Formula; Symmetry; Method; Result
SrSn2Te3; Immm; r²SCAN + spin-orbit coupling; "spin splitting of the valence band 0.00 meV; k-linear spin-splitting coefficient of the valence band 0.00 eV Å; conduction-electron spin splitting 0.00 meV; coefficient α of the linear-in-k spin splitting in the conduction band 0.00 eV Å"
TiS3; P2_1/m; r²SCAN + spin-orbit coupling; "spin splitting of the valence band 0.00 meV; k-linear spin-splitting coefficient of the valence band 0.00 eV Å; conduction-electron spin splitting 0.00 meV; coefficient α of the linear-in-k spin splitting in the conduction band 0.00 eV Å"
CdInO(AsO4); C2/c; r²SCAN + spin-orbit coupling; "spin splitting of the valence band 0.00 meV; k-linear spin-splitting coefficient of the valence band 0.00 eV Å; conduction-electron spin splitting 0.00 meV; coefficient α of the linear-in-k spin splitting in the conduction band 0.00 eV Å"
KTaF6; Fm-3m; r²SCAN + spin-orbit coupling; "spin splitting of the valence band 0.00 meV; k-linear spin-splitting coefficient of the valence band 0.00 eV Å; conduction-band split-off energy 0.48 eV; conduction-electron spin splitting 0.00 meV; coefficient α of the linear-in-k spin splitting in the conduction band 0.00 eV Å"
Ca2P2S6; P2_1/c; r²SCAN + spin-orbit coupling; "spin splitting of the valence band 0.00 meV; k-linear spin-splitting coefficient of the valence band 0.00 eV Å; conduction-electron spin splitting 0.00 meV; coefficient α of the linear-in-k spin splitting in the conduction band 0.00 eV Å"
MgZnO2; R-3m; r²SCAN + spin-orbit coupling; "spin splitting of the valence band 0.00 meV; k-linear spin-splitting coefficient of the valence band 0.00 eV Å; conduction-electron spin splitting 0.00 meV; coefficient α of the linear-in-k spin splitting in the conduction band 0.00 eV Å"
hexagonal YGaO3; P6_3cm; r²SCAN + spin-orbit coupling; "spin splitting of the valence band 3 meV; conduction-electron spin splitting 0.00 meV"
ZnInPS; R3m; r²SCAN + spin-orbit coupling; "spin splitting of the valence band 0.00 meV; conduction-electron spin splitting 0.00 meV"
CsPOS2; Immm; r²SCAN + spin-orbit coupling; "spin splitting of the valence band 0.00 meV; k-linear spin-splitting coefficient of the valence band 0.00 eV Å; conduction-electron spin splitting 0.00 meV; coefficient α of the linear-in-k spin splitting in the conduction band 0.00 eV Å"
C10H6Cl4GaNSe2; P-1; r²SCAN + spin-orbit coupling; "spin splitting of the valence band 0.00 meV; k-linear spin-splitting coefficient of the valence band 0.00 eV Å; conduction-electron spin splitting 0.00 meV; coefficient α of the linear-in-k spin splitting in the conduction band 0.00 eV Å"
BaCe2ZnP4; Cmcm; r²SCAN + spin-orbit coupling; "spin splitting of the valence band 0.00 meV; k-linear spin-splitting coefficient of the valence band 0.00 eV Å; conduction-electron spin splitting 0.00 meV; coefficient α of the linear-in-k spin splitting in the conduction band 0.00 eV Å"
NaGe3SbTe5; R3m; r²SCAN + spin-orbit coupling; "spin splitting of the valence band 77 meV; conduction-electron spin splitting 0.00 meV"